Crystal, System, Method, Remark, Result
amorphous phase of In-Ga-Zn-O with 10:1:1 cation stoichiometry, "In atom (bonded to 6 O; 2.81 Å from the defect) at interstitial H (charge +1; as a hydroxyl; nearest metals In at 2.8 Å, Zn at 2.8 Å, In at 2.9 Å, Ga at 3.4 Å and In at 3.7 Å)", r²SCAN, "not checked against measurements; a learned potential made the glass; includes a lasting rearrangement of the glass; without the cell's charged background, about 0.2 eV higher per unit of positive charge; with the core hole its sign may differ", "initial-state In 1s core-level binding energy shift relative to the In average in the defect-free film -0.30 eV; ΔEB(In 1s, initial state) with respect to the same site in the defect-free cell -0.11 eV"
non-crystalline In-Zn oxide of metal composition In:Zn = 2:1, "In atom (neighbours O at 2.12, 2.14, 2.15, 2.18, 2.22 and 2.37 Å; nearest metal Zn at 2.88 Å), defect-free, melt-quenched sample 4", r²SCAN, not checked against measurements; a learned potential made the glass, initial-state In 1s core-level binding energy shift relative to the In average in the defect-free film -0.19 eV
amorphous In-Ga-Zn oxide (In:Ga:Zn = 2:3:1), "In atom (bonded to 5 O; 2.75 Å from the defect) at interstitial H (charge -1; as a hydroxyl; nearest metals Ga at 2.3 Å, Ga at 2.4 Å, In at 2.7 Å, In at 2.8 Å and In at 3.0 Å)", r²SCAN, "not checked against measurements; a learned potential made the glass; metals trap two of the electrons, and in HSE06 such forms are almost never as stable as charge +1; includes a lasting rearrangement of the glass; without the cell's charged background, about 0.2 eV higher per unit of positive charge; with the core hole its sign may differ", "initial-state In 1s core-level binding energy shift relative to the In average in the defect-free film -0.06 eV; ΔEB(In 1s, initial state) with respect to the same site in the defect-free cell -0.05 eV"
non-crystalline In-Zn oxide of metal composition In:Zn = 1:3, "In atom (bonded to 5 O; 2.78 Å from the defect) at interstitial H (charge -1; as a hydroxyl; nearest metals Zn at 2.3 Å, Zn at 2.4 Å, Zn at 2.5 Å, Zn at 2.5 Å and Zn at 2.5 Å)", r²SCAN, "not checked against measurements; a learned potential made the glass; it may ionize in a larger cell; metals trap two of the electrons, and in HSE06 such forms are almost never as stable as charge +1; without the cell's charged background, about 0.2 eV higher per unit of positive charge; with the core hole its sign may differ", "initial-state In 1s core-level binding energy shift relative to the In average in the defect-free film 0.22 eV; ΔEB(In 1s, initial state) with respect to the same site in the defect-free cell 0.08 eV"
non-crystalline In-Ga oxide of metal composition In:Ga = 2:1, "In atom (bonded to 5 O; 3.37 Å from the defect) at an O vacancy (charge +2; the missing O was bonded to 2 In and 1 Ga; nearest metals Ga at 2.1 Å, In at 2.3 Å, In at 2.4 Å, In at 3.4 Å and In at 3.6 Å)", r²SCAN, "not checked against measurements; a learned potential made the glass; without the cell's charged background, about 0.2 eV higher per unit of positive charge; with the core hole its sign may differ", "initial-state In 1s core-level binding energy shift relative to the In average in the defect-free film -0.06 eV; ΔEB(In 1s, initial state) with respect to the same site in the defect-free cell -0.04 eV"
amorphous In-Zn oxide (In:Zn = 5:1), "In atom (with a share of the trapped electrons; neighbours O at 2.10, 2.13 and 2.21 Å; nearest metal Zn at 3.01 Å; 2.43 Å from the defect) at interstitial H (charge -1; as a hydroxyl; nearest metals In at 2.4 Å, In at 2.7 Å, In at 2.8 Å, In at 2.8 Å and Zn at 3.2 Å)", r²SCAN, "not checked against measurements; a learned potential made the glass; it may ionize in a larger cell; metals trap two of the electrons, and in HSE06 such forms are almost never as stable as charge +1; includes a lasting rearrangement of the glass; without the cell's charged background, about 0.2 eV higher per unit of positive charge; with the core hole its sign may differ", "initial-state In 1s core-level binding energy shift relative to the In average in the defect-free film 0.47 eV; ΔEB(In 1s, initial state) with respect to the same site in the defect-free cell -0.27 eV"
amorphous InGaZnO4 with a low mass density of 5.53 g cm⁻³, "In atom (bonded to 5 O; 3.81 Å from the defect) at an O vacancy with one H 4.3 Å away (charge +1; as H on metal; the missing O was bonded to 3 Ga and 1 Zn; the metals nearest to the vacant site are Ga at 2.1 Å, Zn at 2.2 Å, Ga at 2.4 Å, Ga at 2.5 Å and Ga at 3.1 Å)", r²SCAN, "not checked against measurements; a learned potential made the glass; the structure isn't a minimum in HSE06; without the cell's charged background, about 0.2 eV higher per unit of positive charge; with the core hole its sign may differ", "initial-state In 1s core-level binding energy shift relative to the In average in the defect-free film -0.04 eV; ΔEB(In 1s, initial state) with respect to the same site in the defect-free cell 0.02 eV"
amorphous In-Ga-Zn oxide (In:Ga:Zn = 2:1:2), "In atom (bonded to 5 O; 3.53 Å from the defect) at interstitial H (charge +1; as a hydroxyl; nearest metals Zn at 2.3 Å, Ga at 2.5 Å, Zn at 2.5 Å, In at 2.7 Å and Ga at 2.9 Å)", r²SCAN, "not checked against measurements; a learned potential made the glass; without the cell's charged background, about 0.2 eV higher per unit of positive charge; with the core hole its sign may differ", "initial-state In 1s core-level binding energy shift relative to the In average in the defect-free film 0.45 eV; ΔEB(In 1s, initial state) with respect to the same site in the defect-free cell -0.14 eV"